Simulation summary

formula  symmetry  case  functional  mean atomic volume [Å³ per atom]
tetragonal AgAl3  P4/mmm  -3% biaxial strain in the (001) plane  DFT-PBE  16
orthorhombic RuGe2  Cmce  +1% biaxial strain in the (001) plane  DFT-PBEsol  16
rhombohedral Zn2SnGeO6  R3  -4.5% biaxial strain in the (0001) plane  SevenNet-l3i5 (machine-learned potential)  10
orthorhombic Ta3VO10  Amm2  -  PET-MAD-S 1.6 (machine-learned potential)  16